compound, case, method, remark, result
gaseous RuS2⁻, "quartet, anion of: ruthenium disulfide", ωB97X-D3(BJ), a ground state's spin is unsure, zero point energy (ZPE) 0.070 eV
gas-phase reaction Co(MeCp)(C2H4)2 + H2 → CoH(C2H4)2 + MeCpH, -, PBE0-D3(BJ), not checked against measurements; the products need a change of spin; a lower saddle may have been missed; oxidative addition wasn't searched, "single-step enthalpy barrier at 298 K from separated reactants 186.1 kJ/mol; entropic term ΔS‡ of the one-step barrier at 298 K and 1 bar, measured from separated reactants -90 J/(mol K)"